Calculated properties

reaction Ti(Cp)* → Ti* + (Cp)* on Si-terminated C54-TiSi2(111) / harmonic transition-state theory on RPBE//rev-vdW-DF2 (remark: the surface itself rearranges) / common logarithm of the rate constant of the back reaction in s⁻¹ per site, at 300 °C and unit coverages: 10.3
dissociation of RuO(acac)* into Ru(acac)* and O* on Ru(10-11), acac: acetylacetonate / harmonic transition-state theory on optB88-vdW//rev-vdW-DF2 (remark: the same calculation in rev-vdW-DF2 missed its lab check on barriers; close to its periodic image, so may depend on the cell's size) / common logarithm of the rate constant of the back reaction in s⁻¹ per site, at 300 °C and unit coverages: 7.3
NH3(ads) → NH2(ads) + H(ads) on Mo(321) at a C precoverage of 9.0 nm⁻², A = 1.11 nm² / harmonic transition-state theory on rev-vdW-DF2 (remark: this method missed its lab check on clean surfaces' barriers; the surface itself rearranges; the layer rearranges into a higher form than its reference, and a lower one may exist; the search may have missed a lower arrangement of the layer; may include a further rebuilding of the surface) / common logarithm of the rate constant of the back reaction in s⁻¹ per site, at 300 °C and unit coverages: -0.1
reaction Al(C2H5)3Cl* + TaCl4* → Al(C2H5)2Cl* + Ta(C2H5)Cl4* on the Al-terminated Al3Ta(110) surface / harmonic transition-state theory on optB88-vdW//rev-vdW-DF2 (remark: the same calculation in rev-vdW-DF2 missed its lab check on barriers; the surface itself rearranges) / common logarithm of the rate constant of the back reaction in s⁻¹ per site, at 300 °C and unit coverages: 1.8
decomposition of adsorbed CoH(PF2)(PF3) to adsorbed CoH(PF2) and adsorbed PF3 on Al/Co-terminated CoAl(110) / harmonic transition-state theory on r²SCAN+rVV10//rev-vdW-DF2 (remark: the same calculation in rev-vdW-DF2 missed its lab check on barriers; the energy of spin polarization is rev-vdW-DF2's; an earlier saddle may be higher; the slab's lower magnetic state isn't used) / common logarithm of the rate constant of the back reaction in s⁻¹ per site, at 300 °C and unit coverages: 5.5
the reaction SiFI* → SiF* + I* on Ni-terminated δ-Ni2Si(100) (axes b < a < c) / harmonic transition-state theory on r²SCAN+rVV10//rev-vdW-DF2 (remark: the same calculation in rev-vdW-DF2 missed its lab check on barriers; the saddle is mainly another motion than the bond's breaking) / common logarithm of the rate constant of the back reaction in s⁻¹ per site, at 300 °C and unit coverages: 9.3
SiCl3N(CH3)2* → SiCl2N(CH3)2* + Cl* on Co/Si-terminated CoSi2(110) / harmonic transition-state theory on RPBE//rev-vdW-DF2 / common logarithm of the rate constant of the back reaction in s⁻¹ per site, at 300 °C and unit coverages: 0.7 / base-10 logarithm of the reactive sticking coefficient at 300 °C: -17.4
CN(ads) → C(ads) + N(ads) on Al3Sc(111) with Al/Sc termination / harmonic transition-state theory on optB88-vdW//rev-vdW-DF2 (remark: the same calculation in rev-vdW-DF2 missed its lab check on barriers; an adsorbed atom has sunk below the surface) / common logarithm of the rate constant of the back reaction in s⁻¹ per site, at 300 °C and unit coverages: -1.1
Mo(C6H6)(NH3)* → Mo(C6H6)* + NH3* on the Mo/N-terminated β-Mo2N(001) surface / harmonic transition-state theory on optB88-vdW//rev-vdW-DF2 (remark: the same calculation in rev-vdW-DF2 missed its lab check on barriers; the program warned about an electronic state) / common logarithm of the rate constant of the back reaction in s⁻¹ per site, at 300 °C and unit coverages: 4.7
surface reaction SiClF3* → SiF3* + Cl* on the Si-terminated MnP-type RhSi(011) surface (axes b < a < c) / harmonic transition-state theory on RPBE//rev-vdW-DF2 / common logarithm of the rate constant of the back reaction in s⁻¹ per site, at 300 °C and unit coverages: -4.3 / base-10 logarithm of the reactive sticking coefficient at 300 °C: -14.0
CH3C(CH3)NC* → CH3C(CH2)NC* + H* on Ni/Si-terminated NiSi(111) / harmonic transition-state theory on RPBE//rev-vdW-DF2 (remark: the surface itself rearranges) / common logarithm of the rate constant of the back reaction in s⁻¹ per site, at 300 °C and unit coverages: -0.2
elementary step MoOI4* → MoI4* + O* on Si-terminated MoSi2(10-11) (hexagonal phase) / harmonic transition-state theory on rev-vdW-DF2 (remark: this method missed its lab check on barriers; the surface itself rearranges; the saddle has no imaginary mode on a rigid slab; further bonds break past the saddle) / common logarithm of the rate constant of the back reaction in s⁻¹ per site, at 300 °C and unit coverages: 4.5
reaction Ni(tmeda)Cl* + AlH(CH3)2Cl* → Ni(tmeda)(CH3)Cl* + AlH(CH3)Cl* on Al/Ni-terminated NiAl(110), tmeda: tetramethylethylenediamine / harmonic transition-state theory on rev-vdW-DF2 (remark: this method missed its lab check on barriers; a bond is so stretched that an adsorbate may be little more than its pieces; only an estimate, as no saddle converged; further bonds break past the saddle) / common logarithm of the rate constant of the back reaction in s⁻¹ per site, at 300 °C and unit coverages: 3.1
reaction Al(C2H5)3Cl* + Cu* → Al(C2H5)2Cl* + Cu(C2H5)* on Al-terminated θ-CuAl2(001) / harmonic transition-state theory on optB88-vdW//rev-vdW-DF2 (remark: the same calculation in rev-vdW-DF2 missed its lab check on barriers; the path may rise further; only an estimate, as no saddle converged) / common logarithm of the rate constant of the back reaction in s⁻¹ per site, at 300 °C and unit coverages: 5.4
*SiH3N(C(CH3)(NCH3))(CH3) → *Me-amd + *SiH3 over Ir(111), Me-amd: N,N'-dimethylacetamidinate / harmonic transition-state theory on rev-vdW-DF2 (remark: this method missed its lab check on barriers; it probably has a faster way to split; only an estimate, as no saddle converged; a reactant or product has no intact minimum) / common logarithm of the rate constant of the back reaction in s⁻¹ per site, at 300 °C and unit coverages: -6.3
reaction CH2C* → CH2* + C* on Si-terminated TiSi(210) (axes b < c < a) / harmonic transition-state theory on r²SCAN+rVV10//rev-vdW-DF2 (remark: the same calculation in rev-vdW-DF2 missed its lab check on barriers; the surface itself rearranges) / common logarithm of the rate constant of the back reaction in s⁻¹ per site, at 300 °C and unit coverages: 1.6
the reaction Si2H6* → 2 SiH3* on Si-terminated ZrSi2(021) (axes c < a < b) / harmonic transition-state theory on RPBE//rev-vdW-DF2 (remark: DFT didn't follow the whole path) / common logarithm of the rate constant of the back reaction in s⁻¹ per site, at 300 °C and unit coverages: -2.4 / base-10 logarithm of the reactive sticking coefficient at 300 °C: -7.5
conversion of Ru(CH3C(CH2)CH3)Cl3* to RuCl3* plus CH3C(CH2)CH3* on the RuAl(100) slab terminated by aluminum / harmonic transition-state theory on r²SCAN+rVV10//rev-vdW-DF2 (remark: the same calculation in rev-vdW-DF2 missed its lab check on barriers; a bond is so stretched that an adsorbate may be little more than its pieces; only an estimate, as no saddle converged) / common logarithm of the rate constant of the back reaction in s⁻¹ per site, at 300 °C and unit coverages: 11.7
surface step SiH3SiH2(ads) → SiH3(ads) + SiH2(ads) on CsCl-structured RuSi(110) with mixed Ru/Si termination / harmonic transition-state theory on rev-vdW-DF2 (remark: this method missed its lab check on barriers) / common logarithm of the rate constant of the back reaction in s⁻¹ per site, at 300 °C and unit coverages: 7.6
decomposition of adsorbed Ta(NH2)Br4 to adsorbed Ta(NH2)Br3 and adsorbed Br on the nitrogen-terminated (10-11) face of ε-TaN / harmonic transition-state theory on optB88-vdW//rev-vdW-DF2 (remark: the same calculation in rev-vdW-DF2 missed its lab check on barriers; no saddle, as the path falls straight to the products; a reactant or product has no intact minimum) / common logarithm of the rate constant of the back reaction in s⁻¹ per site, at 300 °C and unit coverages: -3.5
the reaction Nb(CH3)3* → Nb(CH3)2* + CH3* on Si-terminated NbSi2(10-12) / harmonic transition-state theory on optB88-vdW//rev-vdW-DF2 (remark: the same calculation in rev-vdW-DF2 missed its lab check on barriers; a bond is so stretched that an adsorbate may be little more than its pieces; an earlier saddle may be higher; only an estimate, as no saddle converged) / common logarithm of the rate constant of the back reaction in s⁻¹ per site, at 300 °C and unit coverages: 5.4
surface reaction PO_ads → O_ads + P_ads on the Si termination of PtSi(011) (cell parameters b < a < c) / harmonic transition-state theory on RPBE//rev-vdW-DF2 (remark: the surface itself rearranges) / common logarithm of the rate constant of the back reaction in s⁻¹ per site, at 300 °C and unit coverages: 10.2
AlH3Cl* → AlH3* + Cl* step on the Al-terminated γ-TiAl(110) slab / harmonic transition-state theory on rev-vdW-DF2 (remark: this method missed its lab check on barriers; the saddle has no imaginary mode on a rigid slab) / common logarithm of the rate constant of the back reaction in s⁻¹ per site, at 300 °C and unit coverages: 10.1
H loss from cyclic CH2CH2CH2CH2CH2* to cyclic CH2CH2CH2CH2CH* and adsorbed H on Al-terminated Al3Ti(110) / harmonic transition-state theory on RPBE//rev-vdW-DF2 / common logarithm of the rate constant of the back reaction in s⁻¹ per site, at 300 °C and unit coverages: 5.5 / base-10 logarithm of the reactive sticking coefficient at 300 °C: -19.5